First-principles data

crystal	space group	functional	result
monoclinic Ba3 Ga3 Rh1	C2/m	r²SCAN	atomic volume 30.6 Å³/atom
Ru2CrSb	Fm-3m	r²SCAN	modulus of elasticity in shear 98.4 GPa; elastic modulus 256 GPa; Poisson's coefficient ν 0.30; mass density 10.4 g/cm3; bulk modulus of elasticity 216 GPa; universal anisotropic index 0.88